formula, case, method, remark, normal component of the electric field within the film (negative if directed against the polarisation) [MV/cm]
a shorted capacitor of wurtzite Al0.67Sc0.33N (0001) between Mo(110) electrodes, "8 cation planes thick, ordered alloy with zigzag chains of the rarer cation, bcc Mo strained to fit the film, single domain, with Si in place of all the outermost cations at its top interface, polarized away from the top interface", RPBE on r2SCAN+rVV10 geometries, not checked against measurements; an interface reacted, 2.9